DFT results

Compound & System & Functional & Remark & log10 of the net rate per site in s⁻¹ at 150 °C, ignoring competing reactions & log10 of the net rate per site in s⁻¹ at 250 °C, ignoring competing reactions & log10 of the net rate per site in s⁻¹ at 350 °C, ignoring competing reactions \\
\hline
amorphous SiO2 with 4.1 OH per nm² & reaction O-[C3H9Si]* + HfCp(NMe2)3 → O-Hf(C5H5)(NMe2)2* + [C3H9Si]NMe2 (HfCp(NMe2)3 = (cyclopentadienyl)tris(dimethylamido)hafnium) at a full inhibitor layer of (dimethylamino)trimethylsilane (bound by SiMe3(NMe2) + H* → SiC3H9* + C2H7N; 2.8 per nm²), less one molecule per cell,, 1.45 nm² cell, gas at 10 Pa & transition-state theory on HSE06-D3(BJ)//r2SCAN+rVV10 & not checked against measurements; one patch of a glass that a learned potential made; the slab has a lower form; with estimated vibrations & -28.2 & -23.5 & -20.4 \\